First-principles data

* B20 PtAl, (100) surface plane: r²SCAN work function 4.48 eV
* Sr1 Zn12 in Fm-3c: r²SCAN shear modulus 54 GPa, Young's modulus 133 GPa
* Mg1 Se3 Sn1 in R-3: r2SCAN+rVV10 net moment 0.00 μB/atom
* Cu3 K1 Ni3 O28 P8 Sc1 in P2: HSEsol volume 10.7 Å³/atom
* Ba4Sc3TcO12 in R-3m: r²SCAN volume 14.1 Å³/atom
* S1 Se1 Ta8 in C2/m: r²SCAN shear modulus 56 GPa, Young's modulus 149 GPa
* As12 Ba4 Ga6 Te1 in I-43m: HSE06 theoretical least direct gap 0.59 eV
* As3 In5 Te2 in P3m1: r2SCAN+rVV10 energy of formation -0.33 eV/atom